Computed values

DFT-r2SCAN predicts that Li in an interstitial position (Li$_\text{i}$) in Hf$_{3}$N [No. 167] has a binding energy of one added Li atom of -2.31 eV, a voltage for one added Li atom of -2.31 V, a volume that one added Li atom takes up of 11.8 Å³ and a change of the cell's net moment with one Li atom added of 0.00 μB. DFT-r2SCAN predicts that Li in an interstitial position (Li$_\text{i}$) in Sc$_{6}$CN$_{2}$ [No. 12] has a binding energy of one added Li atom of -2.19 eV, a voltage for one added Li atom of -2.19 V, a volume that one added Li atom takes up of 13.3 Å³ and a change of the cell's net moment with one Li atom added of 0.00 μB. DFT-r2SCAN gives interstitial Li in NbSiO4 [I41/amd] a binding energy of one added Li atom of -0.16 eV, a voltage for one added Li atom of -0.16 V, a volume that one added Li atom takes up of 7.7 Å³ and a change of the cell's net moment with one Li atom added of 1 μB.